Simulation summary

According to r2SCAN+rVV10, the band of the bend of OH bonded to Ga and In (one mode per cell) at the reacting site after the step O-H* + Si2Cl6 → O-Si(SiCl3)Cl2* + HCl (SiCl3 = trichlorosilyl) on a-InGaZnO$_{4}$ with 6.9 surface OH sites per nm² (cell covering 1.2 square nanometres) (remark: not checked against measurements; one small patch, and a learned potential made the glass; the product may have lower forms) has an IR intensity per cell from the dynamic dipole normal to the surface of 1.1 km/mol.
At the PBEsol level, the band of the antisymmetric C-H stretch of CH3 bonded to N (the highest in wavenumber of 3 such; one mode per cell) at the reacting site after the step Hf(NMe2)4 → Hf(NMe2)3* + NMe2* on clean (111) surface of iridium (cell covering 1.0 square nanometres) (remark: not checked against measurements; the product may have lower forms) shows an IR intensity per cell from the dynamic dipole normal to the surface of 0.4 km/mol.
At the PBEsol level, the band of the bend of OH bonded to two Hf (the 3rd highest in wavenumber of 4 such; 2 modes per cell) at the reacting site before the step O-H* + (O)2HfCl2* → (O)3HfCl* + HCl (earlier: HfCl4 binds at O-H and loses Cl as HCl, then the grafted group loses Cl as HCl to another O-H; one surface proton had also moved) on hydroxylated m-HfO$_{2}$(001) with 7.6 bridging OH/nm² (cell covering 1.1 square nanometres) (remark: not checked against measurements) shows an IR intensity per cell from the dynamic dipole normal to the surface of 22 km/mol.
According to rev-vdW-DF2, the band of the antisymmetric N-C stretch of CH3 bonded to N (mixed with the rock of CH3 bonded to N; one mode per cell) at the reacting site after the step SiMe3(NMe2) → SiMe3* + NMe2* on bare Cu(110) (1.1 nm² cell) (remark: not checked against measurements; the product may have lower forms) has an IR intensity per cell from the dynamic dipole normal to the surface of 0.0 km/mol.
At the rev-vdW-DF2 level, the band of the C-H stretch of CH bonded to three Si (one mode per cell) at the reacting site after the step PH3(g) → PH2* + H* (at the two atoms of one dimer (bare Si and bare C)) on Si(001)-2×1 surface without adsorbates (cell covering 2.4 square nanometres) (remark: not checked against measurements; the product may have lower forms) shows an IR intensity per cell from the dynamic dipole normal to the surface of 0.0 km/mol.
At the PBEsol level, the band of the O-H stretch of hydrogen-bonded OH bonded to Si (one mode per cell) at the reacting site before the step Y-O-H* + HfCl4 → Y-O-HfCl3* + HCl (earlier: YCp3 binds at O-H and loses Cp as CpH, then H2O replaces the grafted group's Cp with OH, releasing CpH (twice)) on α-cristobalite SiO$_{2}$(101) slab bearing 4.9 single silanols (≡Si-OH) per square nanometer of surface (cell covering 1.6 square nanometres) (remark: not checked against measurements; one OH had gained or lost an atom beforehand, which the equation doesn't show; rough, from few k-points) shows a sum of the two in-plane components of the infrared intensity per cell of 830 km/mol.
According to r2SCAN+rVV10, the band of the bend of OH bonded to two Al (mixed with the rock of CH3 bonded to Al; the 4th highest in wavenumber of 4 such; one mode per cell) at the reacting site after the step O-SiMe3* + AlMe3 → O-AlMe2* + SiMe4 (earlier: SiMe3(NMe2) binds at O-H and loses NMe2 as HNMe2) on hydroxylated α-Al$_{2}$O$_{3}$(0001) with a bridging OH density of 15.3 nm⁻² (cell covering 1.4 square nanometres) (remark: not checked against measurements; the product may have lower forms; less sure, as it couples to atoms that were held) has an IR intensity per cell from the dynamic dipole normal to the surface of 0.2 km/mol.
At the r2SCAN+rVV10 level, the band of the antisymmetric deformation of CH3 bonded to Zn (2 modes per cell) at the reacting site after the step Zn(CH3)2(g) + H* → ZnCH3* + CH4(g) (at a surface P atom; with one H on each dimer) on In$_{0.5}$Ga$_{0.5}$P(001)-(2×2):H (cell covering 1.3 square nanometres) (remark: not checked against measurements; the product may have lower forms) shows an IR intensity per cell from the dynamic dipole normal to the surface of 0.1 km/mol.
At the PBEsol level, the band of the skeletal bend at W bonded to five F and three Ru (mixed with the Ru-F stretch of F bonded to Ru and W; the lower in wavenumber of 2 such; one mode per cell) at the reacting site before the step WF5* → WF4* + F* (earlier: WF6 dissociates at its bond to F) on clean (0001) surface of ruthenium (cell covering 1.0 square nanometres) (remark: not checked against measurements) shows an IR intensity per cell from the dynamic dipole normal to the surface of 10 km/mol.
At the r2SCAN+rVV10 level, the band of the scissor of CH2 bonded to C and Ru (mixed with the antisymmetric deformation of CH3 bonded to C; 2 modes per cell) at the reacting site after the step Ru(dmbd)(CO)3 → Ru(dmbd)(CO)2* + CO (dmbd = 2,3-dimethylbutadiene) on β-Si$_{3}$N$_{4}$(0001) (NH$_{2}$: 6.0 nm⁻², NH: 6.0 nm⁻²) (cell covering 1.5 square nanometres) (remark: not checked against measurements; the product may have lower forms) shows an IR intensity per cell from the dynamic dipole normal to the surface of 1.4 km/mol.
According to PBEsol, the band of the bend of CH bonded to two C and Rh (the 5th highest in wavenumber of 6 such; 2 modes per cell) at the reacting site after the step RuCp2 → Ru(C5H5)* + C5H5* on clean (111) surface of rhodium (cell covering 1.0 square nanometres) (remark: not checked against measurements; the product may have lower forms) has an IR intensity per cell from the dynamic dipole normal to the surface of 0.0 km/mol.
According to r2SCAN+rVV10, the band of the Hf-Cl stretch of Cl bonded to Hf (one mode per cell) at the reacting site after the step O-H* + O-HfCl3* → (O)2HfCl2* + HCl (earlier: HfCl4 binds at O-H and loses Cl as HCl) on hydroxylated h-La$_{2}$O$_{3}$(0001) (10.0 OH nm⁻²) (cell covering 1.2 square nanometres) (remark: not checked against measurements; one of several forms of this termination; the product may have lower forms; less sure, as it couples to atoms that were held) has an IR intensity per cell from the dynamic dipole normal to the surface of 45 km/mol.